First-principles data

With r2SCAN, we obtain for Sn_Ga with added H near the a-HfO2/a-InGa3Zn2O8 interface (1.4 Å into the a-InGa3Zn2O8 from interface 1) (remark: one site in one model; the passivant doesn't stay bonded at the defect; this method missed its lab check) an O-H bond distance, charge state +2 of 0.979 angstrom, a harmonic O–H stretching wavenumber in charge state +2 of 3506 1/cm, an anharmonic ν(O-H), q = +2 of 3274 1/cm, a harmonic O–D stretching frequency, charge state +2 of 2552 1/cm and an anharmonically corrected O-D stretch wavenumber for charge state +2 of 2430 1/cm.